Calculated properties

crystal  symmetry  method  Zr 4d electron count per atom (filled states)  barycentre of the filled part of the Zr 4d band referenced to the Fermi energy [eV]  Rh 4d electron count per atom (filled states)  barycentre of the filled part of the Rh 4d band referenced to the Fermi energy [eV]  Pd 4d electron count per atom (filled states)  barycentre of the filled part of the Pd 4d band referenced to the Fermi energy [eV]
tetragonal GaPdRhZr  I-4m2  DFT (r2SCAN)  2.9  -3.16  8.3  -2.97  9.2  -4.11